{"compound": "amorphous mixed oxide of indium, gallium and zinc in the atomic proportions 1:1:2", "system": "Zn atom (bonded to 4 O; 3.47 Å from the defect) at an O vacancy (charge 0; the missing O was bonded to 2 In and 2 Zn; nearest metals Zn at 1.7 Å, In at 1.8 Å, In at 2.5 Å, Zn at 2.6 Å and Zn at 3.5 Å)", "method": "LAK on r2SCAN geometries", "remark": "such values missed their lab check; a learned potential made the glass", "C_Q(⁶⁷Zn) [MHz]": 29.1}
{"compound": "amorphous InGaZnO4", "system": "Zn atom (neighbours O at 1.95, 2.02, 2.04 and 2.24 Å; H at 1.82 Å; nearest metal In at 2.93 Å; 1.82 Å from the defect) at an O vacancy holding two H (charge 0; as two H on metals; the missing O was bonded to 2 In, 1 Ga and 1 Zn; nearest metals In at 2.1 Å, Zn at 2.2 Å, Ga at 2.3 Å, In at 2.6 Å and Zn at 3.0 Å)", "method": "LAK on r2SCAN geometries", "remark": "such values missed their lab check; a learned potential made the glass", "C_Q(⁶⁷Zn) [MHz]": -13.6, "asymmetry ηQ of the quadrupole coupling tensor": 0.84}
{"compound": "amorphous In-Ga-Zn oxide (In:Ga:Zn = 1:3:2)", "system": "Zn atom (bonded to 4 O; 3.68 Å from the defect) at an O vacancy (charge 0; the missing O was bonded to 2 In and 1 Ga; nearest metals Ga at 1.6 Å, In at 1.7 Å, In at 2.2 Å, Zn at 2.7 Å and Ga at 2.7 Å)", "method": "r2SCAN", "remark": "such values missed their lab check; a learned potential made the glass", "C_Q(⁶⁷Zn) [MHz]": -16.6, "asymmetry ηQ of the quadrupole coupling tensor": 0.38}
{"compound": "amorphous GaZnO_x (Ga/Zn = 1/1)", "system": "Zn atom (bonded to 4 O; to 5 O without the defect; 2.20 Å from the defect) at an O vacancy (charge 0; the missing O was bonded to 1 Ga and 2 Zn; nearest metals Ga at 1.4 Å, Zn at 1.6 Å, Zn at 2.2 Å, Ga at 3.1 Å and Ga at 3.5 Å)", "method": "LAK on r2SCAN geometries", "remark": "such values missed their lab check; a learned potential made the glass", "C_Q(⁶⁷Zn) [MHz]": -25.8}